Computed values

r²SCAN predicts that CRuSnY2 (P4/mmm) has an Y 4d partial density of states at the Fermi level per eV per Y atom of 0.27, a Ru 4d partial density of states at the Fermi level per eV per Ru atom of 0.82, a Sn 5s partial density of states at the Fermi level per eV per Sn atom of 0.069, a Sn 5p partial density of states at the Fermi level per eV per Sn atom of 0.37 and a C 2p partial density of states at the Fermi level per eV per C atom of 0.25.